Crystal & System & Theory & Remark & Mean length of the stretching bonds [Å] & Cartesian force constant between the bond's two atoms (along the bond) [eV/Å²] & Hydrogen-bond length from H to O [Å] \\
\hline
alpha-cristobalite SiO$_{2}$ (101) surface carrying 4.9 × 10¹⁴ single silanols/cm² & band of the O-H stretch of weakly hydrogen-bonded OH bonded to Hf and Si (one mode per cell) at the reacting site after the step Hf-O-H* + TiCl4 → Hf-O-TiCl3* + HCl (earlier: HfCl4 binds at O-H and loses Cl as HCl, then H2O replaces the grafted group's Cl with OH, releasing HCl (three times)), 1.6 nm² cell & r2SCAN+rVV10 & the product may have lower forms & 0.979 & 42.8 & 2.28 \\